r2SCAN predicts that Ba2SrAu6 (space group P-31m, trigonal) has a unit cell dimension a of 8.326 Å and a lattice parameter c of 4.119 Å.
r2SCAN predicts that Co2NiCu2 (space group R-3m, rhombohedral) has a unit cell dimension a of 2.476 Å, a lattice parameter c of 31.10 Å, a mass density of 9.161 g/cm^3, an average nearest-neighbor distance ⟨d_NN⟩ of 2.476 Å and a minimum atomic pair distance r_min of 2.476 Å.
r2SCAN predicts that Z-phase TaCrN (space group P4/nmm) has a unit cell dimension a of 2.996 Å, a lattice parameter c of 7.367 Å, a mass density of 12.40 g/cm^3, an average nearest-neighbor distance ⟨d_NN⟩ of 2.100 Å and a mean nearest-neighbour distance of Cr of 2.077 Å.
r2SCAN gives O substituting for N in CaCo2Si2N (space group I4/mmm) (1 in 5) a unit cell dimension a of 3.728 Å, a lattice parameter c of 11.70 Å, a mean distance between the dopant and its 2 nearest neighbours of 1.758 Å and an atomic volume change ΔΩ/Ω_0 of 0.343 %.
r2SCAN+D3(BJ) gives Ta_{Nb} in NbTe5 (space group Cmcm, orthorhombic) (substitution level 1/6) a unit cell dimension a of 3.808 Å, a cell length b of 14.46 Å, a lattice parameter c of 13.89 Å, a mean distance between the dopant and its 8 nearest neighbours of 2.874 Å and an atomic volume change ΔΩ/Ω_0 of 0.292 %.
r2SCAN predicts that Zr_{Sc} (site 3 of 4) in ordered Sc0.75Ga0.25N (space group Pmmm, orthorhombic) (8.33% Zr-doped) has a unit cell dimension a of 3.138 Å, a cell length b of 4.474 Å, a lattice parameter c of 12.54 Å, a mean distance between the dopant and its 6 nearest neighbours of 2.214 Å and an atomic volume change ΔΩ/Ω_0 of 0.501 %.
r2SCAN predicts that Bi4V2O11 (space group P-1, triclinic) has a unit cell dimension a of 5.665 Å, a cell length b of 5.674 Å and a lattice parameter c of 8.168 Å.
PBEsol predicts that FePt4Zn (space group P4/mmm, tetragonal) has a unit cell dimension a of 2.738 Å, a lattice parameter c of 11.30 Å, a mass density of 17.67 g/cm^3, an average nearest-neighbor distance ⟨d_NN⟩ of 2.639 Å and a minimum atomic pair distance r_min of 2.626 Å.
HSE06 gives Pt_{Li} in LiSr2SiO4F (space group P21/m, monoclinic) (substitution level 1/4) a unit cell dimension a of 6.747 Å, a cell length b of 5.480 Å, a lattice parameter c of 7.105 Å, a mean distance between the dopant and its 5 nearest neighbours of 2.422 Å and an atomic volume change ΔΩ/Ω_0 of 6.680 %.
r2SCAN predicts that Se substituting for Al in AlN (space group Fm-3m) (1 in 27) has a unit cell dimension a of 4.071 Å, a mean distance between the dopant and its 6 nearest neighbours of 2.162 Å and an atomic volume change ΔΩ/Ω_0 of 2.448 %.
HSE06 gives Bi substituting for Sb in MnSb2O6 (space group P-31m) (25% Bi) a unit cell dimension a of 5.265 Å, a lattice parameter c of 4.681 Å, a mean distance between the dopant and its 6 nearest neighbours of 2.080 Å and an atomic volume change ΔΩ/Ω_0 of 2.208 %.
r2SCAN predicts that Tl substituting for Al in Nb3Al2C (space group P4132) (1 in 8) has a unit cell dimension a of 7.124 Å, a mean distance between the dopant and its 12 nearest neighbours of 2.941 Å and an atomic volume change ΔΩ/Ω_0 of 1.386 %.
r2SCAN predicts that AuAg2 (space group I4/mmm, tetragonal) has a unit cell dimension a of 2.883 Å and a lattice parameter c of 12.50 Å.
r2SCAN predicts that Na_{Ca} in CaRhF6 (space group R-3, rhombohedral) (substitution level 1/4) has a unit cell dimension a of 5.220 Å, a lattice parameter c of 14.70 Å, a mean distance between the dopant and its 6 nearest neighbours of 2.287 Å and an atomic volume change ΔΩ/Ω_0 of -0.579 %.
r2SCAN+D3(BJ) predicts that VTaCSe2 (space group P3m1, trigonal) has a unit cell dimension a of 3.224 Å, a lattice parameter c of 8.870 Å, a mass density of 8.355 g/cm^3, an average nearest-neighbor distance ⟨d_NN⟩ of 2.310 Å and a mean interlayer d-spacing of 8.870 Å.
r2SCAN predicts that W_{Sn} in IrSn (space group P-3m1, trigonal) (substitution level 1/18) has a unit cell dimension a of 3.986 Å, a lattice parameter c of 5.619 Å, a mean distance between the dopant and its 6 nearest neighbours of 2.525 Å and an atomic volume change ΔΩ/Ω_0 of -0.449 %.
PBEsol gives Cl substituting for O (site 2 of 4) in SrCaU2O8 (space group P2/m) (1 in 16) a unit cell dimension a of 6.300 Å, a cell length b of 3.782 Å, a lattice parameter c of 8.147 Å, a mean distance between the dopant and its 10 nearest neighbours of 2.938 Å and an atomic volume change ΔΩ/Ω_0 of 17.92 %.
r2SCAN gives TaAl6 (space group I4/mmm, tetragonal) a unit cell dimension a of 2.813 Å, a lattice parameter c of 28.58 Å, a mass density of 5.035 g/cm^3, an average nearest-neighbor distance ⟨d_NN⟩ of 2.813 Å and a minimum atomic pair distance r_min of 2.813 Å.
r2SCAN predicts that Li_{Mg} in MgLaPd4In2 (space group R-3m, rhombohedral) (substitution level 1/4) has a unit cell dimension a of 4.549 Å, a lattice parameter c of 26.01 Å, a mean distance between the dopant and its 8 nearest neighbours of 2.731 Å and an atomic volume change ΔΩ/Ω_0 of -0.658 %.
PBEsol predicts that Ba2Ag4Bi3Sb (space group C222) has a unit cell dimension a of 6.924 Å, a cell length b of 6.963 Å and a lattice parameter c of 11.54 Å.
r2SCAN gives As substituting for Si (site 5 of 5) in Sn4Ge3Si5 (space group P3m1) (1 in 15) a unit cell dimension a of 4.170 Å, a lattice parameter c of 20.44 Å, a mean distance between the dopant and its 4 nearest neighbours of 2.593 Å and an atomic volume change ΔΩ/Ω_0 of 0.774 %.
PBEsol predicts that a thin film exposing the (100) face of YRh2B2C (with a thickness of about 8 Å) has a unit cell dimension a of 3.745 Å, a cell length b of 10.30 Å, an average nearest-neighbor distance ⟨d_NN⟩ of 1.871 Å and a thickness between the outermost atoms of 5.690 Å.
PBEsol gives a thin film exposing the (001) face of Ag2Cu3Al (~13 Å thick, indexed on the ordered crystal's axes) a unit cell dimension a of 2.803 Å, a cell length b of 4.477 Å, an average nearest-neighbor distance ⟨d_NN⟩ of 2.557 Å and a thickness between the outermost atoms of 11.00 Å.
PBEsol predicts that Ta_{Sr} (17-fold site) in Sr3Zn11 (space group Immm, orthorhombic) (16.7% Ta-doped) has a unit cell dimension a of 4.430 Å, a cell length b of 8.668 Å, a lattice parameter c of 13.24 Å, a mean distance between the dopant and its 17 nearest neighbours of 3.122 Å and an atomic volume change ΔΩ/Ω_0 of -5.171 %.
r2SCAN predicts that Ag_{Pt} in PtZn3 (space group I4/mmm, tetragonal) (substitution level 1/9) has a unit cell dimension a of 3.751 Å, a lattice parameter c of 7.966 Å, a mean distance between the dopant and its 12 nearest neighbours of 2.748 Å and an atomic volume change ΔΩ/Ω_0 of 0.618 %.
r2SCAN gives Nb_{W} (site 1 of 2) in W3O8 (space group P2/c, monoclinic) (substitution level 1/12) a unit cell dimension a of 5.009 Å, a cell length b of 5.769 Å, a lattice parameter c of 10.52 Å, a mean distance between the dopant and its 6 nearest neighbours of 2.016 Å and an atomic volume change ΔΩ/Ω_0 of 0.183 %.
r2SCAN predicts that Au_{Cd} in CdAs2 (space group I4122, tetragonal) (substitution level 1/8) has a unit cell dimension a of 8.030 Å, a lattice parameter c of 4.701 Å, a mean distance between the dopant and its 4 nearest neighbours of 2.608 Å and an atomic volume change ΔΩ/Ω_0 of -0.965 %.
r2SCAN predicts that Hf_{Ga} in α-Ga2O3 (space group R-3c, rhombohedral) (substitution level 1/16) has a unit cell dimension a of 5.044 Å, a lattice parameter c of 13.60 Å, a mean distance between the dopant and its 6 nearest neighbours of 2.079 Å and an atomic volume change ΔΩ/Ω_0 of 3.645 %.
r2SCAN predicts that Pb_{Sc} in thortveitite-type Sc2Ge2O7 (space group C2/m, monoclinic) (12.5% Pb-doped) has a unit cell dimension a of 6.635 Å, a cell length b of 8.718 Å, a lattice parameter c of 4.917 Å, a mean distance between the dopant and its 6 nearest neighbours of 2.395 Å and an atomic volume change ΔΩ/Ω_0 of 1.270 %.
r2SCAN predicts that Se_{As} (site 4 of 4) in Ga7NP2As4 (space group P1, triclinic) (substitution level 1/8) has a unit cell dimension a of 3.888 Å, a cell length b of 6.670 Å, a lattice parameter c of 11.51 Å, a mean distance between the dopant and its 4 nearest neighbours of 2.556 Å and an atomic volume change ΔΩ/Ω_0 of 1.212 %.
r2SCAN gives Zn_{Ga} in RuPdGaAl (space group Pmmm, orthorhombic) (substitution level 1/8) a unit cell dimension a of 3.089 Å, a cell length b of 4.199 Å, a lattice parameter c of 4.210 Å, a mean distance between the dopant and its 8 nearest neighbours of 2.626 Å and an atomic volume change ΔΩ/Ω_0 of -0.175 %.
r2SCAN gives Au_{Ag} (site 6 of 6) in Ag2Cu (space group P3m1, trigonal) (substitution level 1/24) a unit cell dimension a of 2.828 Å, a lattice parameter c of 20.14 Å, a mean distance between the dopant and its 12 nearest neighbours of 2.819 Å and an atomic volume change ΔΩ/Ω_0 of 0.076 %.